DFT (LDA) predicts that Gd,Ti-codoped polar orthorhombic (Pca2_1) Hf0.5Zr0.5O2 with Gd on 6.25% and Ti on 3.12% of the cation sites and compensating vacancies on 1.56% of the O sites (fully relaxed, one Zr15Hf14Gd2TiO63 special quasirandom structure (SQS), single-domain, x_1 along the long axis and x_3 along P, with P referenced to fluorite) (remark: not checked against measurements; uncertain, as one strain is very soft) has a d31 of -0.1 pm/V, a d32 of -2.3 pm/V, a d15 of -0.6 pm/V and a d24 of 10.4 pm/V.